At the r2SCAN+rVV10 level, C$_{16}$H$_{15}$FN$_2$O$_4$ in P-1 shows a mean Bader basin volume V$_{Bader}$ of C of 8.9 Å^3, a mean Bader basin volume V$_{Bader}$ of H of 5.9 Å^3, a mean Bader basin volume V$_{Bader}$ of O of 16.2 Å^3, a mean Bader basin volume V$_{Bader}$ of N of 20.2 Å^3 and a mean Bader basin volume V$_{Bader}$ of F of 15.8 Å^3. At the DFT (r2SCAN) level, SrPd$_3$In$_2$ in P6$_3$/mmc shows a mean Bader basin volume V$_{Bader}$ of Sr of 19.1 Å^3, a mean Bader basin volume V$_{Bader}$ of Pd of 22.6 Å^3 and a mean Bader basin volume V$_{Bader}$ of In of 20.2 Å^3. At the r2SCAN+rVV10 level, C$_4$H$_8$N$_2$O$_5$ in Pnma shows a mean Bader basin volume V$_{Bader}$ of C of 5.7 Å^3, a mean Bader basin volume V$_{Bader}$ of H of 2.7 Å^3, a mean Bader basin volume V$_{Bader}$ of O of 17.6 Å^3 and a mean Bader basin volume V$_{Bader}$ of N of 13.2 Å^3. According to r2SCAN+rVV10, LaO in I-43m has a mean Bader basin volume V$_{Bader}$ of La of 35.3 Å^3 and a mean Bader basin volume V$_{Bader}$ of O of 16.3 Å^3.